Calculations on CdInGaSe2Te2 (C2) (+2.4% uniaxial strain along [001]) with DSH yield a calculated smallest valence-to-conduction band gap at the same k-point of 2.042 eV.